Simulation summary

* Cu<sub>2</sub>AgAsS<sub>4</sub> in I-42m: HSE06 calculated least direct gap 1.46 eV, calculated band gap with spin-orbit coupling 1.45 eV, density 4.60 g/cm³, energy above competing phases 2 meV/atom
* Al<sub>2</sub>Ge<sub>2</sub>O<sub>7</sub> in C2/c: HSE06 calculated least direct gap 5.62 eV
* K2GeTe3O12 in R-3m: HSE06 calculated band gap 2.69 eV
* Co2NiGe2 in Pmma, (211) surface: r2SCAN surface energy 1.77 J/m2
* Hf<sub>4</sub>RhSr<sub>23</sub>O<sub>32</sub> in Amm2: r2SCAN formation energy -3.06 eV/atom
* HgAgBr<sub>3</sub> in Cmc2<sub>1</sub>, (130) facet: r2SCAN+D4 (remark: perhaps lowered by a distortion) surface energy 0.20 J/m2
* PrTa3O9 in P21/m, (10-2) surface: r2SCAN surface energy 0.89 J/m2
* Al<sub>9</sub>Ni<sub>2</sub>Sr<sub>3</sub> in Immm: r2SCAN+rVV10 density 3.54 g/cm³, energy above competing phases 131 meV/atom, cohesive energy 3.81 eV/atom, states at Fermi level 0.37 per eV per atom
* Zn<sub>2</sub>IrCe in Cmcm: r2SCAN formation energy -0.58 eV/atom
* Y2Co12P7 in P-6: r2SCAN formation energy -0.72 eV/atom
* AgCuHgGeS4 in I-4: r2SCAN bulk modulus 69 GPa
* Bi<sub>2</sub>AuNi in P-3m1, (10-10) facet, spin-unpolarized: r2SCAN+rVV10 surface energy 0.79 J/m2
* TiFe<sub>2</sub>Si in Fm-3m: r2SCAN energy of the cheapest swap of two unlike atoms 2.06 eV
* Nb<sub>2</sub>ZrC<sub>3</sub> in C2/m: r2SCAN volume 11.8 Å³/atom
* Fe<sub>9</sub>Nb<sub>2</sub>Zr in P3m1: r2SCAN density 7.90 g/cm³, energy above competing phases 22 meV/atom, cohesive energy 5.09 eV/atom, states at Fermi level 0.75 per eV per atom
* InSc<sub>3</sub>S<sub>6</sub> in I4<sub>1</sub>/amd: r2SCAN+rVV10 density 3.23 g/cm³, energy above competing phases 20 meV/atom, cohesive energy 5.19 eV/atom